First-principles data

[PBEsol (partly with r²SCAN force constants) + T-matrix and Boltzmann transport] wurtzite BeO [P63mc], H on O's site, charge +1, no free-carrier scattering, 1e20 defects/cm³, averaged over directions (remark: the same calculation in r2SCAN missed its lab check on dopants that give free carriers): lattice thermal conductivity at 300 K (with only the defect's mass change) = 296 W/(m K)
[PBEsol (partly with r²SCAN force constants) + T-matrix and Boltzmann transport] alpha-Ge, Bᵢ center, +1 charge state, 1 × 10²⁰ defects per cm³, excluding phonon scattering by free carriers (remark: the same calculation in r2SCAN missed its lab check on dopants that give free carriers; from a small supercell, whose images affect the defect strongly; the host's gap nearly or wholly closes in this functional; the force constants are rough): lattice thermal conductivity at 300 K (free paths limited by boundaries to 20 nm) = 5.37 W/(m K), lattice thermal conductivity at 300 K (free paths limited by boundaries to 100 nm) = 9.87 W/(m K), lattice thermal conductivity at 300 K (free paths limited by boundaries to 1000 nm) = 18.2 W/(m K)
[HSE06 (partly with r²SCAN force constants) + T-matrix and Boltzmann transport] cubic diamond (C), Co(C) center, q = +1, no scattering by free electrons or holes (remark: the same calculation in r2SCAN missed its lab check on dopants that give free carriers; rough, as it's largely extrapolated to long waves; from a small supercell, whose images affect the defect strongly): lattice thermal conductivity at 300 K (1e21 defects/cm³) = 211 W/(m K)
[r²SCAN + T-matrix and Boltzmann transport] zinc-blende GeSi, Pb(Ge) center, ordered cell, neutral defect density 1e20 cm⁻³ (remark: this method missed its lab check; the real, disordered material conducts heat much less well): lattice thermal conductivity at 300 K (free paths limited by boundaries to 20 nm) = 8.01 W/(m K), lattice thermal conductivity at 300 K (free paths limited by boundaries to 100 nm) = 16.2 W/(m K), lattice thermal conductivity at 300 K (free paths limited by boundaries to 1000 nm) = 26.0 W/(m K)